Computed values

Ni2AgAl3 (P3m1), (11-20) surface, 5.6 Å film; r2SCAN meta-GGA; avg. NN distance r_NN: 2.394 Å; z_max − z_min of the slab's atomic positions: 4.315 Å; shortest interatomic distance d_min: 2.284 Å
Pt3Si4Zr2(110) (Cmce), thickness t = 10.1 Å; r2SCAN meta-GGA; avg. NN distance r_NN: 2.477 Å; z_max − z_min of the slab's atomic positions: 9.212 Å; shortest interatomic distance d_min: 2.327 Å
Ga5PAs3Sb (R3m), (11-20) surface, 6.1 Å film; r2SCAN meta-GGA; avg. NN distance r_NN: 2.432 Å; z_max − z_min of the slab's atomic positions: 4.947 Å; shortest interatomic distance d_min: 2.318 Å
Ag3Al3Cu2(11-20) (P3m1), thickness t = 7.1 Å; r2SCAN meta-GGA; avg. NN distance r_NN: 2.569 Å; z_max − z_min of the slab's atomic positions: 5.873 Å; shortest interatomic distance d_min: 2.346 Å
MnRu2Ta3(110) (P4/mmm), thickness t = 8.6 Å; r2SCAN meta-GGA; avg. NN distance r_NN: 2.589 Å; z_max − z_min of the slab's atomic positions: 6.815 Å; shortest interatomic distance d_min: 2.458 Å
Br3CsMg(10-10) (P63/mmc), thickness t = 6.5 Å; HSE06 hybrid DFT; avg. NN distance r_NN: 2.864 Å; z_max − z_min of the slab's atomic positions: 4.147 Å; shortest interatomic distance d_min: 2.644 Å
TeTi (P4/nmm), free-standing 2D crystal, N = 2 layers; r2SCAN+D3(BJ); avg. NN distance r_NN: 2.810 Å; vertical distance between the top and bottom atoms: 11.23 Å; mean layer spacing: 7.130 Å
Al2Pd2Zn3(100) (C2/m), thickness t = 8.7 Å; r2SCAN meta-GGA; avg. NN distance r_NN: 2.597 Å; z_max − z_min of the slab's atomic positions: 8.033 Å; shortest interatomic distance d_min: 2.554 Å
CoTa8(110) (I4/mmm), thickness t = 13.5 Å; r2SCAN meta-GGA; avg. NN distance r_NN: 2.729 Å; z_max − z_min of the slab's atomic positions: 11.25 Å; shortest interatomic distance d_min: 2.565 Å
Al2Ga2InP5(100) (I-4m2), thickness t = 5.9 Å; DFT (PBEsol); avg. NN distance r_NN: 2.370 Å; z_max − z_min of the slab's atomic positions: 4.498 Å; shortest interatomic distance d_min: 2.330 Å
Eu2IP(11-20) (R-3m), thickness t = 8.5 Å; DFT (PBEsol); avg. NN distance r_NN: 2.912 Å; z_max − z_min of the slab's atomic positions: 6.608 Å; shortest interatomic distance d_min: 2.793 Å
Ca2Cu3Ga(10-10) (P63/mmc), thickness t = 13.8 Å; r2SCAN meta-GGA; avg. NN distance r_NN: 2.676 Å; z_max − z_min of the slab's atomic positions: 12.73 Å; shortest interatomic distance d_min: 2.435 Å
F2Fe, film, in (001) orientation,, thickness of about 10 Å, with substitution of the outermost F by Cl; DFT (PBEsol); avg. NN distance r_NN: 2.058 Å; vertical distance between the top and bottom atoms: 9.595 Å; shortest interatomic distance between a substituted site and the remainder of the film: 2.272 Å
BaSrTe2 (R3m), (11-20) surface, 7.0 Å film; HSE06 hybrid DFT; avg. NN distance r_NN: 3.249 Å; z_max − z_min of the slab's atomic positions: 4.788 Å; shortest interatomic distance d_min: 3.187 Å
Se2Ta (R-3m), free-standing 2D crystal, N = 3 layers; r2SCAN+D3(BJ); avg. NN distance r_NN: 2.591 Å; vertical distance between the top and bottom atoms: 16.09 Å; mean layer spacing: 6.411 Å
Cl6Li2Te (P-31m), free-standing 2D crystal, N = 2 layers; HSE06+D3; avg. NN distance r_NN: 2.520 Å; vertical distance between the top and bottom atoms: 8.849 Å; mean layer spacing: 5.998 Å
CoGa3(100) (P42/mnm), thickness t = 9.3 Å; DFT (PBEsol); avg. NN distance r_NN: 2.361 Å; z_max − z_min of the slab's atomic positions: 7.866 Å; shortest interatomic distance d_min: 2.306 Å
CoSiZr(001) (Pnma), thickness t = 14.1 Å; r2SCAN meta-GGA; avg. NN distance r_NN: 2.428 Å; z_max − z_min of the slab's atomic positions: 12.91 Å; shortest interatomic distance d_min: 2.242 Å
BrN3Pb(010) (Pnma), thickness t = 6.3 Å; r2SCAN meta-GGA; avg. NN distance r_NN: 1.794 Å; z_max − z_min of the slab's atomic positions: 5.433 Å; shortest interatomic distance d_min: 1.160 Å
B4CrTa(11-20) (P6/mmm), thickness t = 9.2 Å; DFT (PBEsol); avg. NN distance r_NN: 1.930 Å; z_max − z_min of the slab's atomic positions: 7.628 Å; shortest interatomic distance d_min: 1.736 Å
Ta8Rh (I4/mmm), (100) surface, 9.7 Å film; r2SCAN meta-GGA; avg. NN distance r_NN: 2.745 Å; z_max − z_min of the slab's atomic positions: 7.822 Å; shortest interatomic distance d_min: 2.696 Å
Ca6FO5(010) (C2/m), thickness t = 10.1 Å; r2SCAN meta-GGA; avg. NN distance r_NN: 2.301 Å; z_max − z_min of the slab's atomic positions: 8.853 Å; shortest interatomic distance d_min: 2.194 Å
CsCaBr3 (Cmcm), (100) surface, 8.6 Å film; r2SCAN meta-GGA; avg. NN distance r_NN: 2.931 Å; z_max − z_min of the slab's atomic positions: 7.293 Å; shortest interatomic distance d_min: 2.710 Å
AsAuSr(11-20) (P-6m2), thickness t = 11.0 Å; r2SCAN meta-GGA; avg. NN distance r_NN: 2.741 Å; z_max − z_min of the slab's atomic positions: 9.217 Å; shortest interatomic distance d_min: 2.485 Å